Task: estimate the HSE06 (relaxed in HSE06) result for interstitial H in amorphous InGaZnO4 (cooled at 270 K/ps) (remark: a learned potential made the glass; not checked against measurements; leaves out levels buried in the valence band; some of its traps are shallow in r2SCAN, and may ionise in a larger cell).
Answer: standard deviation over sites of the filled Kohn-Sham defect level (charge -1, as a hydroxyl beside two trapped electrons) 0.36 eV

Task: estimate the HISS result for H_i in a-In-Zn-O (In:Zn = 2:1) (remark: a learned potential made the glass; not checked against measurements; leaves out levels buried in the valence band; some of its traps are shallow in r2SCAN, and may ionise in a larger cell).
Answer: standard deviation over sites of the filled Kohn-Sham defect level (charge -1, as a hydroxyl beside two trapped electrons) 0.55 eV